chloranil (C₆Cl₄O₂), (001) in-plane biaxial strain of +4.5% / CHGNet 0.3.0+D3(BJ) (machine-learned potential) (remark: doubtful: it relaxed to a cell whose proportions differ from the given one's by over 8%) / mean in-plane stress, positive in tension: 0.285 GPa
orthorhombic Bi₂AlGa (space group Pmm2, No. 25), (001) in-plane biaxial strain of -3% / DFT (r2SCAN) / mean in-plane stress, positive in tension: -2.267 GPa
tetragonal PdCaBN (space group P4/nmm, No. 129), (110) in-plane biaxial strain of +1% / rMS-RPBEl / mean in-plane stress, positive in tension: 2.713 GPa
InWN3 (space group Pmc21), +3% biaxial strain in the (001) plane / DFT-PBEsol (remark: doubtful) / mean in-plane stress, positive in tension: 4.539 GPa
monoclinic Pt₃Fe₄Mn (space group Pm, No. 6), (001) in-plane biaxial strain of +1% / SevenNet-0 (machine-learned potential) / mean in-plane stress, positive in tension: 4.030 GPa
monoclinic PbIn₄Ge₃Te₄ (space group Pm, No. 6), (001) in-plane biaxial strain of +2.25% / r2SCAN+rVV10 / mean in-plane stress, positive in tension: 1.627 GPa
monoclinic silicon dioxide (SiO₂) (space group P2₁/c, No. 14), (001) in-plane biaxial strain of -3% / BKS (force field) (remark: doubtful) / mean in-plane stress, positive in tension: -2.302 GPa
trigonal HgAsSb (space group P3m1, No. 156), (0001) in-plane biaxial strain of +2% / mBEEF / mean in-plane stress, positive in tension: 0.558 GPa
monoclinic RuKO₃ (space group P2₁/c, No. 14), +1% (001) biaxial strain, out-of-plane dimension fixed / DFT (r2SCAN) / mean in-plane stress, positive in tension: 0.602 GPa
orthorhombic SnNb₃C (space group Cmcm, No. 63), (100) in-plane biaxial strain of +2% / DFT (r2SCAN) / mean in-plane stress, positive in tension: 3.454 GPa